Computed values

r2SCAN+rVV10 gives a neutral W vacancy defect (v_W) in TaW2Mo (Fm-3m, cubic) (periodic cell with 32 atoms) a density of states N(E) averaged over approximately E_F ± 0.4 eV of 0.540 states/eV per atom.
r2SCAN+SOC predicts that Pt3Ag5 (P4/mmm, tetragonal) has a density of states N(E) averaged over approximately E_F ± 0.4 eV of 0.660 states/eV per atom.